Computed values

## tetragonal TaAs [No. 109], calculated at 300 K
r²SCAN results
phonon frequency below which 50% of the heat is carried: 72 cm-1
phonon frequency below which 90% of the heat is carried: 133 cm-1

## CuMgRhF6 [P42nm], at 300 K
r²SCAN results
phonon frequency below which 50% of the heat is carried: 56 cm-1
phonon frequency below which 90% of the heat is carried: 131 cm-1